{"compound": "Bi4Se5S", "space_group": "C2/m", "system": "temperature: 300", "method": "PET-MAD, anharmonic (SCPH), on a structure that the potential relaxed and DFT didn't", "σ^A (300 K, SCPH, MLIP, no zero-point motion)": 0.36}